Computed values

LiAgTa2O6 (space group R3), neutral Ta vacancy (site 2 of 2), 40-atom cell, from the pure elements; LDA (remark: doubtful: it includes the strain energy of another functional's geometry); energy of formation 14.36 eV
TaNbCo4 (space group F-43m), neutral Ta vacancy, 24-atom cell, from the pure elements; PBEsol (remark: doubtful: it includes the strain energy of another functional's geometry); energy of formation 3.24 eV